{"compound": "amorphous Si3N4 surface bearing 4.3 F nm⁻² and 4.3 NH nm⁻²", "system": "N atom (bonded to 2 H and C, and to Si of the surface; donating an H bond to N) of intact adsorbed aniline, at a coverage of 0.86/nm²", "method": "r2SCAN on r2SCAN+rVV10 geometries", "remark": "one small patch, and a learned potential made the glass; the surface is metastable, as it has a lower form", "Q_Bader of N (ground state) [e]": -1.37, "net Bader charge of the core-ionized nitrogen atom, core-hole charge included [e]": -1.31, "core-hole-induced increase in the adsorbate's Bader electron count (overestimates CT)": 0.18}
{"compound": "clean Ge(100)-p(2×2) surface with asymmetric dimers", "system": "N atom (in C2H6N; bonded to 2 C, and to Ge of the surface) of the adsorbed product of the step Zr(NMe2)4 → Zr(NMe2)3* + NMe2*, at a coverage of 0.78/nm²", "method": "r2SCAN on r2SCAN+rVV10 geometries", "remark": "the product may have lower forms", "Q_Bader of N (ground state) [e]": -1.25, "net Bader charge of the core-ionized nitrogen atom, core-hole charge included [e]": -1.19, "core-hole-induced increase in the adsorbate's Bader electron count (overestimates CT)": 0.31}
{"compound": "bare (10-10) face of GaN", "system": "surface N atom (bonded to 3 Ga, and to C of the adsorbate; 0.1 Å above the adsorbate-free surface's top heavy atom) beside reacted Pt(MeCp)Me3 (split into C8H13Pt (on Ga and N) and CH3 (on Ga)), at a coverage of 1.01/nm²", "method": "r2SCAN on r2SCAN+rVV10 geometries", "remark": "other products may be lower", "Q_Bader of N (ground state) [e]": -1.39, "net Bader charge of the core-ionized nitrogen atom, core-hole charge included [e]": -1.25}
{"compound": "bare (10-10) face of AlN", "system": "surface N atom (bonded to 3 Al, and to B of the adsorbate; 0.1 Å above the adsorbate-free surface's top heavy atom) beside reacted BF3 (split into BF2 (on Al and N) and F (on Al)), at a coverage of 1.08/nm²", "method": "r2SCAN on r2SCAN+rVV10 geometries", "remark": "other products may be lower", "Q_Bader of N (ground state) [e]": -2.35, "net Bader charge of the core-ionized nitrogen atom, core-hole charge included [e]": -1.75}
{"compound": "hydroxylated wurtzite ZnO(0001) with a bridging OH density of 5.6 × 10¹⁴ cm⁻²", "system": "N atom (in C2H7GaNO; bonded to 2 C and Ga, and to Zn of the surface) of the adsorbed product of the step O-Ga(NMe2)2* + H2O → O-Ga(NMe2)(OH)* + HNMe2 (earlier: Ga(NMe2)3 monomer binds at O-H and loses NMe2 as HNMe2), at a coverage of 0.92/nm²", "method": "r2SCAN on r2SCAN+rVV10 geometries", "remark": "the slab has an unscreened polarization field; the product may have lower forms", "Q_Bader of N (ground state) [e]": -1.25, "net Bader charge of the core-ionized nitrogen atom, core-hole charge included [e]": -1.19, "core-hole-induced increase in the adsorbate's Bader electron count (overestimates CT)": 0.29}
{"compound": "additional N atom in a-Ta50C25N25", "system": "single-cell result, most stable binding site, local environment Ta 2.10, 2.14, 2.15, 2.19, 2.25 Å", "method": "r2SCAN", "remark": "a learned potential made the glass", "q_Bader(N) [e]": -1.62, "approximate partial volume of N [Å³]": 4.3, "maximum host-atom displacement (C atom) [Å]": 0.69}
{"compound": "α-quartz SiO2(0001) with Si–O–Si bridges closing the surface and no hydroxyls", "system": "N atom (in C3H8N; bonded to 2 C, and to 2 Si of the surface) of the adsorbed product of the step Hf(NEtMe)4 → Hf(NEtMe)3* + NEtMe*, at a coverage of 0.70/nm²", "method": "r2SCAN on r2SCAN+rVV10 geometries", "remark": "the product may have lower forms", "Q_Bader of N (ground state) [e]": -1.63, "net Bader charge of the core-ionized nitrogen atom, core-hole charge included [e]": -1.38, "core-hole-induced increase in the adsorbate's Bader electron count (overestimates CT)": 0.20}
{"compound": "pristine Cu(111)", "system": "N atom (bonded to 2 C and Zr; N-C 1.45 to 1.46 Å, N-Zr 2.08 Å) of intact adsorbed Zr(NEtMe)4, at a coverage of 0.67/nm²", "method": "r2SCAN on r2SCAN+rVV10 geometries", "Q_Bader of N (ground state) [e]": -1.26}